First-principles data

## AgCu5 [P-3m1]
GGA-PBEsol results
density of states within about 0.2 eV of the Fermi level: 0.295 states/eV per atom

## Gd3S2F4 [I4/mmm], +1.5% uniaxial strain along [001]
r²SCAN results
spin polarisation near the Fermi level: -91.65 %
largest spin moment on one atom: 6.692 μB

## Cu₆S₄Se₃TeV₂ [No. 8], -0.5% biaxial strain in the (001) plane
HSE results
theoretical band gap: 1.65 eV

## Mg3MoN3 [Cmcm], +1.6% biaxial strain in the (001) plane
GGA-PBEsol results
volume: 11.7 Å³ per atom

## Co₃Ir [No. 44], -1.6% biaxial strain in the (001) plane
MACE-MPA-0 (machine-learned potential) results
volume: 11.7 Å³ per atom

## Pd₂Si [No. 194]
vdW-DF results
remark: doubtful: it includes the strain energy of another functional's geometry
formation energy: -0.30 eV per atom
measured: Pd2Si (P-62m): formation enthalpy = -240.2 kJ/mol

## Cs₂F₅Ni [No. 123]
r2SCAN+rVV10 results
net magnetic moment: 0.00 μB per atom

## Au₂GaS₃ [No. 9]
r²SCAN results
density of states within about 0.4 eV of the Fermi level: 0.266 states/eV per atom

## C₃P₂V₅ [No. 166], on the lattice of Ti5C3P2
r²SCAN results
mean distance to the nearest neighbour: 2.211 Å
mean distance from the V site to its first shell of neighbours: 2.150 Å

## FeLa₂NiO₆ [No. 148]
GGA-PBEsol results
remark: doubtful: the cells may be in different spin or electronic states, so their differences needn't come from the stated change
largest spin moment on one atom: 2.155 μB

## Au₄PdU [No. 216]
mBEEF results
theoretical band gap: 0.00 eV

## HfWO5 [Pm]
r²SCAN results
formation energy: -2.85 eV per atom